1. triclinic C9H12N4S in P-1, no. 2: r2SCAN+rVV10 shifted to the HSE06 gap refractive index at long wavelengths 1.90, electronic permittivity 3.60, refractive index at 589 nm 2.00, birefringence at long wavelengths 0.566, birefringence at 589 nm 0.728, Abbe number 9.9
2. monoclinic NiSc2B4O10 in P21/c, no. 14: r2SCAN+U field gradient Vzz (Ni) -6.92 ×10²¹ V/m², field gradient's asymmetry (Ni) 0.80, quadrupole coupling size (Ni) 27.1 MHz, highest NQR line (Ni) 14.9 MHz, field gradient Vzz (Sc) 3.47 ×10²¹ V/m², field gradient's asymmetry (Sc) 0.54
3. orthorhombic La2MgAl in Imm2, no. 44: r²SCAN electrons per atom (filled shells, La 5d) 2.5, band centre from the Fermi level (filled shells, La 5d) -1.20 eV, electrons per atom (filled shells, La 4f) 0.1, band centre from the Fermi level (filled shells, La 4f) -0.74 eV, electrons per atom (filled shells, Al 3p) 2.3, band centre from the Fermi level (filled shells, Al 3p) -1.52 eV
4. monoclinic La4GeAsS2 in P2/m, no. 10: r2SCAN+rVV10 elastic constant (C11) 122 GPa, elastic constant (C12) 39.4 GPa, elastic constant (C13) 51.8 GPa, elastic constant (C22) 130 GPa, elastic constant (C23) 54.8 GPa, elastic constant (C33) 115 GPa
5. orthorhombic KIn2Sn2Br7 in Imm2, no. 44: r2SCAN+rVV10 mean electron effective mass 0.70 electron masses
6. monoclinic Tm2Rh3Ge5 in C2/c, no. 15: r²SCAN states at the Fermi level per eV per atom of its element (Tm 5d) 0.42, states at the Fermi level per eV per atom of its element (Rh 4d) 0.52, states at the Fermi level per eV per atom of its element (Ge 4s) 0.043, states at the Fermi level per eV per atom of its element (Ge 4p) 0.25
7. cubic Ba3SbO in Pm-3m, no. 221: r2SCAN+rVV10 interband ε2 (3 eV) 8.8, interband ε2 (5 eV) 4.5
8. BaNiPdSn2 in I-4m2: r²SCAN permittivity at 633 nm (ε1) 2.8, permittivity at 633 nm (ε2) 11
9. orthorhombic Sr7Ge3N2 in Cmmm, no. 65: r²SCAN mean Bader basin volume (Sr) 20.9 Å³, mean Bader basin volume (Ge) 46.4 Å³, mean Bader basin volume (N) 20.2 Å³
10. monoclinic TlAgLaCl5 in C2/c, no. 15: r2SCAN+rVV10 energy above hull 108 meV/atom, cohesive energy 3.85 eV/atom, density 4.37 g/cm³, formation energy with spin-orbit coupling -1.789 eV/atom
11. orthorhombic Ni5Pd in Pmmn, no. 59: r²SCAN shear modulus 91.9 GPa, Young's modulus 240 GPa, Poisson ratio 0.31, density 9.75 g/cm³, hydrostatic bulk modulus 208 GPa, universal anisotropy index 0.64
12. monoclinic Pt(NO3)2 (platinous nitrate) in P21/c, no. 14: r2SCAN+rVV10 electrons per atom (filled shells, Pt 5d) 8.2, band centre from the valence band top (filled shells, Pt 5d) -1.55 eV, electrons per atom (filled shells, N 2p) 1.8, band centre from the valence band top (filled shells, N 2p) -9.18 eV, electrons per atom (filled shells, O 2p) 4.2, band centre from the valence band top (filled shells, O 2p) -4.78 eV